Computed values

1. homogeneous gas reaction ScCl$_3$ + GeH$_2$ → Sc(GeH$_2$Cl)Cl$_2$ (bond insertion): ωB97X-D3(BJ) Sc–Cl interatomic distance for the bond that reacts in the first reactant 2.27 angstrom, MBO(Sc–Cl) for the reacting bond in the first reactant 1.09, first reactant's Hirshfeld charge on scandium 0.70 e